compound, symmetry, system, theory, remark, result
SiO2 glass of ordinary density modelled by the bond-switching method, -, "one CH4 molecule, lowest-energy site in one cell, centered 3.07 Å from the nearest atom of the pristine glass, shortest contact H–O 2.56 Å", rev-vdW-DF2 on r2SCAN+rVV10 geometries, not checked against measurements; the glass is a bond-switching model, energy of solution from the gas phase (negative if energetically favourable) -0.26 eV
CoSi2, Fm-3m, interstitial Ge, RPBE on r2SCAN geometries, "not checked against measurements; a lower, disordered structure isn't counted; it pushes an atom of Co off its site", E_sol(Ge) vs. bulk Ge 1.97 eV
added Mo atom in a-AlN, -, "charge state 0, averaged over the lowest-energy site in each cell", HSE06 on r2SCAN geometries, not checked against measurements; a learned potential made the glass, dissolution energy with respect to a free Mo atom -2.01 eV
added Cu atom in a-ZrB2, -, "relaxed from the largest voids, site-averaged", r2SCAN, not checked against measurements; a learned potential made the glass, insertion energy relative to bulk Cu 0.12 eV
hydrogenated amorphous silicon carbide (SiC:H) with 42% H (modelled as Si40C44H60), -, "one triplet O2 molecule, at one cell's lowest site, centred 2.24 Å from the nearest atom of the undisturbed glass, closest contact O to H 2.32 Å", r2SCAN+rVV10, not checked against measurements; the glass is a bond-switching model; the search can miss sites where the gas takes an electron or reacts, energy of solution from the gas phase (negative if energetically favourable) -0.17 eV; ZPE term in the dissolution energy 0.03 eV
iridium monosilicide, "Pnma, #62", "one C atom captured by the Si monovacancy, C with 4 Ir neighbors, incl. vacancy formation, μ_C from diamond, μ_Si from pure Si", PBEsol on rescaled r2SCAN geometries, not checked against measurements, solution energy E_sol excluding zero-point energy 4.18 eV
added Li atom in a-Zr2Al2O7, -, "q = +1, midgap Fermi level, mean over the most stable site in each supercell", r2SCAN+rVV10 on r2SCAN geometries, not checked against measurements; a learned potential made the glass, insertion energy relative to bulk Li -2.31 eV; dissolution energy with respect to a free Li atom -3.93 eV
amorphous Si4O5N2, -, "one NO molecule, at one cell's lowest site, centred 2.89 Å from the nearest atom of the undisturbed glass, closest contact N to O 2.88 Å", rev-vdW-DF2 on r2SCAN+rVV10 geometries, not checked against measurements; a learned potential made the glass; the search can miss sites where the gas takes an electron or reacts, energy of solution from the gas phase (negative if energetically favourable) -0.33 eV
added Ir atom in a-Ta75Si25, -, "relaxed from the largest voids, site-averaged", RPBE on r2SCAN geometries, not checked against measurements; a learned potential made the glass, insertion energy relative to bulk Ir -0.18 eV
copper dialuminide, "I4/mcm, #140", zirconium atom occupying an aluminum lattice site, r2SCAN, not checked against measurements, solution energy of Zr relative to bulk Zr and bulk Al -0.72 eV
K atom added to borophosphosilicate glass (3 B : 2 P : 14 Si), -, "q = +1, midgap Fermi level, mean over the most stable site in each supercell", HSE06 on r2SCAN geometries, not checked against measurements; the glass is a bond-switching model, dissolution energy with respect to a free K atom -3.59 eV
extra Sn atom in FSG dielectric (SiOF) (7% F), -, "q = +1, midgap Fermi level, mean over the most stable site in each supercell", HSE06 on r2SCAN geometries, not checked against measurements; the glass is a bond-switching model, dissolution energy with respect to a free Sn atom -1.07 eV